{"formula": "Pt4S2Se3Te3", "sg": "#156", "xc": "r2SCAN+D3(BJ)", "a-axis lattice constant [Å]": 3.805, "unit-cell edge length c [Å]": 20.77}